{"compound": "bare GaN(10-10) surface", "system": "surface Ga atom (bonded to 3 N, and to Cl of the adsorbate; level with the adsorbate-free surface's top heavy atom) beside reacted AlCl3 (split into AlCl2 (on Ga and N) and Cl (on Ga)), adsorption density 1.01 nm⁻²", "method": "PBEsol ΔSCF on r²SCAN+rVV10 geometries", "remark": "its lab check passed, but had no case like this; other products may be lower", "Ga 2p3/2 CLS relative to the substrate component [eV]": 0.52}
{"compound": "bare (010) β-Ga2O3", "system": "surface Ga atom (bonded to 5 O; 1.7 Å below the adsorbate-free surface's top heavy atom) beside reacted GaEt3 (split into C4H10Ga (on O) and C2H5 (on Ga)), adsorption density 0.73 nm⁻²", "method": "HSE06 ΔSCF on r²SCAN+rVV10 geometries", "remark": "its lab check passed, but had no case like this; the surface is metastable, as it has a lower form; other products may be lower", "Ga 2p3/2 CLS relative to the substrate component [eV]": 0.41}